First-principles data

Calculations on V_O–H complex near the a-SiO2/a-InGaZnO4 interface, model 2 (0.5 Å into the amorphous InGaZnO4 from interface 1) with r²SCAN (remark: one site in one model; includes a wider rearrangement of the stack; a lower structure may be missing; the passivant doesn't stay bonded at the defect; binding against interstitial H probably comes from the glass's unlike sites, not an attraction; not checked against measurements) yield an energy to release H to an interstitial site 5.0 Å into amorphous SiO2, Fermi level at mid-gap of amorphous InGaZnO4 of 0.68 eV.